First-principles data

crystal, system, functional, remark, transition-state energy relative to the gas-phase reactant [eV]
reaction Rh(CH2CHCHCH2)(Cp)* → Rh(CH2CHCHCH2)* + (Cp)* on Rh(100), -, RPBE//rev-vdW-DF2, it probably has a faster way to split, -0.79
"SiCl4* → SiCl3* + Cl* on Mo3Si(110), Si-terminated, 3.7 N(CH3)2 nm⁻² precoverage", supercell area of 1.35 nm², RPBE//rev-vdW-DF2, the search may have missed a lower arrangement of the layer; DFT didn't follow the whole path, 2.76
the reaction Si2Cl6* → SiCl2SiCl3* + Cl* on Ni-terminated δ-Ni2Si(100) (axes b < a < c) precovered with 3.8 CO per nm², 1.05 nm² cell, RPBE//rev-vdW-DF2, "the layer rearranges into a higher form than its reference, and a lower one may exist; any barrier to entering the layer is left out; DFT didn't follow the whole path", 1.64
*Mo(C6H6)(CO)3 → *Mo(C6H6)(CO)2 + *CO on Mo(110) (CO precoverage 9.1 nm⁻²), supercell area of 1.75 nm², RPBE//rev-vdW-DF2, "the barrier may be too high, as the path starts above the reactants' lowest state; any barrier to entering the layer is left out", 0.90
reaction ScCp2Cl* → ScCpCl* + (Cp)* on Al/Sc-terminated Al3Sc(111) precovered with 2.5 (Cp) per nm², supercell area of 2.03 nm², optB88-vdW//rev-vdW-DF2, "the same calculation in rev-vdW-DF2 missed its lab check on clean surfaces' barriers; the path may rise further; a lower path may have been missed; only an estimate, as no saddle converged; DFT didn't follow the whole path", 0.09
"Si3H8* → SiH3SiHSiH3* + H* on TaSi2(10-12), Si-terminated, 7.9 CH3O nm⁻² precoverage", supercell area of 1.53 nm², rev-vdW-DF2, "this method missed its lab check on clean surfaces' barriers; the layer has a lower arrangement that the search missed; the surface itself rearranges; counts from the reactant's rearranged layer; the top may be too high, as its layer is in a higher form than the reactant's; the search may have missed a lower arrangement of the layer; may include a further rebuilding of the surface; getting through the layer probably has a higher barrier; only an estimate, as no saddle converged; further bonds break past the saddle", 1.14
CH3CH(CH3)OH(ads) → CH3CH(CH2)OH(ads) + H(ads) on MeCp-covered Ru(0001) (1.9 MeCp/nm²), supercell area of 1.59 nm², rev-vdW-DF2, this method missed its lab check on clean surfaces' barriers; any barrier to entering the layer is left out, -0.03
the reaction Ti(CH3)Cl3* → Ti(CH2)Cl3* + H* on Al-terminated γ-TiAl(110) precovered with 3.7 CH3CH(CH2)CH3 per nm², 1.37 nm² cell, rev-vdW-DF2, "this method missed its lab check on clean surfaces' barriers; the barrier may be too high, as the path starts above the reactants' lowest state; the surface itself rearranges; the layer rearranges into a higher form than its reference, and a lower one may exist; may include a further rebuilding of the surface; any barrier to entering the layer is left out", 0.10